Simulation summary

Task: estimate the PET-OMAD-S (machine-learned potential) result for wurtzite AsGa (+5.4% shear strain between [0001] and [1-100]).
Answer: strain energy E_s 6.451 meV atom⁻¹ and shear stress σ_s 1.687 GPa

Q: What does DFT-PBEsol give for BiO₂ (space group C2/c) (+3% biaxial strain in the (001) plane, other dimensions held)?
A: The strain energy E_s is 15.27 meV atom⁻¹ and the average in-plane stress (tensile positive) is 5.687 GPa.

Q: What does DFT (LDA) give for InNTi₃ (space group Pm-3m) (-1.6% uniaxial strain along [001])?
A: The strain energy E_s is 0.461 meV atom⁻¹ and the uniaxial stress (tension positive) is -1.434 GPa.

Task: estimate the MACE-MPA-0 (machine-learned potential) result for Co₃FeSc₂ (space group R-3m) (+1.6% biaxial strain in the (0001) plane).
Answer: strain energy E_s 4.331 meV atom⁻¹ and average in-plane stress (tensile positive) 3.016 GPa

Q: What does rev-vdW-DF2 give for SbSe₂ (space group C2/m) (+2% biaxial strain in the (001) plane)?
A: The strain energy E_s is 3.030 meV atom⁻¹ and the average in-plane stress (tensile positive) is 0.864 GPa.

Q: What does PET-OMAD-S (machine-learned potential) give for rhombohedral perovskite KNbO₃ (+0.75% shear strain between [11-20] and [1-100])?
A: The strain energy E_s is 0.137 meV atom⁻¹ and the shear stress σ_s is 0.483 GPa.

Q: What does DFT-r2SCAN give for AuLaPb (space group P6₃mc) (+2.25% shear strain between [1-100] and [0001])?
A: The strain energy E_s is 1.793 meV atom⁻¹ and the shear stress σ_s is 0.933 GPa.

Task: estimate the MACE-MPA-0 (machine-learned potential) result for CoNiP (space group P4/nmm) (+3% biaxial strain in the (100) plane, other dimensions held).
Answer: strain energy E_s 26.81 meV atom⁻¹ and average in-plane stress (tensile positive) 12.16 GPa

Q: What does MACE-MPA-0 (machine-learned potential) give for Pt₈Rh (space group I4/mmm) (+1.5% uniaxial strain along [001])?
A: The strain energy E_s is 1.239 meV atom⁻¹ and the uniaxial stress (tension positive) is 1.736 GPa.

Task: estimate the MACE-MPA-0 (machine-learned potential) result for CaCu₂O₃ (space group Pmmn) (-0.5% biaxial strain in the (001) plane).
Answer: strain energy E_s 0.343 meV atom⁻¹ and average in-plane stress (tensile positive) -0.863 GPa

Task: estimate the DFT-r2SCAN result for Ba₂BiO₆Ta (space group C2/m) (+1.5% biaxial strain in the (010) plane).
Answer: strain energy E_s 4.921 meV atom⁻¹ and average in-plane stress (tensile positive) 3.471 GPa

Q: What does PET-MAD-S 1.6 (machine-learned potential) give for HgSe₂Zn (space group Cm) (+1.5% uniaxial strain along [11-20], other dimensions held)?
A: The strain energy E_s is 1.307 meV atom⁻¹ and the uniaxial stress (tension positive) is 1.095 GPa.

Q: What does DFT-r2SCAN give for AuCuK₂Se₂ (space group C2/m) (+1.5% biaxial strain in the (010) plane, other dimensions held)?
A: The strain energy E_s is 2.390 meV atom⁻¹ and the average in-plane stress (tensile positive) is 0.884 GPa.

Task: estimate the MACE-MPA-0 (machine-learned potential) result for O₇Si₂Ti₂ (space group C2/m) (+2.25% uniaxial strain along [010]).
Answer: strain energy E_s 1.849 meV atom⁻¹ and uniaxial stress (tension positive) 2.436 GPa

Task: estimate the PET-OMat-S (machine-learned potential) result for MoB-type BW (+1% biaxial strain in the (110) plane).
Answer: strain energy E_s 4.215 meV atom⁻¹ and average in-plane stress (tensile positive) 6.283 GPa

Q: What does MACE-MPA-0 (machine-learned potential) give for In₉Ir₂Sr (space group P6/mmm) (+1.2% biaxial strain in the (11-20) plane)?
A: The strain energy E_s is 1.103 meV atom⁻¹ and the average in-plane stress (tensile positive) is 0.580 GPa.